We ran WC on orthorhombic Au$_{8}$In$_{2}$SnPbSb$_{4}$ (Cmmm, orthorhombic) (remark: doubtful: it includes the strain energy of another functional's geometry) and found that its enthalpy of mixing ΔH$_{mix}$ from the I4/mmm end members Au$_{4}$InSnSb$_{2}$ and Au$_{4}$InPbSb$_{2}$ is -2.467 meV/atom.